Simulation summary

| Crystal | Symmetry | Case | Method | Remark | Result |
|---|---|---|---|---|---|
| 2H-aluminium nitride | - | complex formed by H at an interstitial site and a Ti dopant on an Al site, charge -2, spin 1, about Cs symmetry, nucleus: N with 3 Al at 1.81 to 1.84 Å and 1 Ti at 2.19 Å, 2.19 Å from the atom with the most spin | r²SCAN on HSE06 geometries | in a test radical the isotropic part was over 25% off the all-electron value | isotropic part of the nitrogen-14 hyperfine tensor -0.98 MHz; axial part b of the ¹⁴N hyperfine interaction (A∥ = a$_{iso}$ + 2b) -0.50 MHz |
| wurtzite gallium(III) nitride | P6$_3$mc | complex formed by a Li dopant on a Ga site and an As dopant on a N site, charge -1, spin 1/2, about C3v symmetry, nucleus: N with 3 Ga at 1.89 to 1.90 Å and 1 Li at 1.96 Å, 3.05 Å from the atom with the most spin, mean of 3 alike | r²SCAN on HSE06 geometries | in a test radical the isotropic part was over 25% off the all-electron value | isotropic part of the nitrogen-14 hyperfine tensor 16.1 MHz; axial part b of the ¹⁴N hyperfine interaction (A∥ = a$_{iso}$ + 2b) 4.93 MHz |
| h-BN | P63/mmc | Al on B's site next to Al on B's site, at the measured lattice, charge +1, spin 1/2, about C2 symmetry, nucleus: N with 3 B at 1.43 to 1.47 Å, 2.42 Å from the atom with the most spin, mean of 2 alike | HSE06 | - | isotropic part of the nitrogen-14 hyperfine tensor 4.02 MHz; axial part b of the ¹⁴N hyperfine interaction (A∥ = a$_{iso}$ + 2b) 1.87 MHz; C$_Q$(¹⁴N) 0.58 MHz; EFG asymmetry parameter η 0.56; Voronoi spin population of the atom 0.028 electrons; PAW-sphere s spin population of the atom 0.002 electrons |